DFT results

Mo₂Ru₂CN (Pm), Vac_Mo× defect (next to 2 C and 1 N), pure-element reservoirs, 36-atom supercell by HSE (remark: doubtful: it includes the strain energy of another functional's geometry) => formation energy 2.86 eV
SrHfP₂O₈ (C2/m), Oᵢ× defect, pure-element reservoirs, 36-atom supercell by r²SCAN => formation energy 1.83 eV